Simulation summary

DFT-PBE run on TaNbO₅ (P2₁/m, no. 11) finished: lattice constant a = 3.950 Å, lattice constant b = 3.856 Å, lattice constant c = 13.07 Å, density = 5.905 g/cm³, mean distance to the nearest neighbour = 1.888 Å, β of the conventional cell = 90.06 °
PBE+D3(BJ) run on WSSe (P-3m1, no. 164) finished: lattice constant a = 3.216 Å, lattice constant c = 12.47 Å, density = 8.768 g/cm³, mean distance to the nearest neighbour = 2.452 Å, shortest distance from W to its first shell of neighbours = 2.413 Å, longest distance from W to its first shell of neighbours = 2.531 Å